First-principles data

Compound; Case; Theory; Remark; Transition-state energy relative to that on the clean surface, both referenced to the gas phase [eV]
elementary step Mo((CH3)3CN)2(N(CH3)2)2(ads) → Mo((CH3)3CN)2(CH3NCH2)(N(CH3)2)(ads) + H(ads) on CH3-precovered Mo(321) (5.4 CH3 nm⁻²); simulation cell of 1.67 nm² in the surface plane; r²SCAN+rVV10//rev-vdW-DF2; "the same calculation in rev-vdW-DF2 missed its lab check on clean surfaces' barriers; the barrier may be far too high, as the path may not begin at the reactant's lowest pose; the layer rearranges into a higher form than its reference, and a lower one may exist; the search may have missed a lower arrangement of the layer; the clean surface's value is doubtful"; 3.69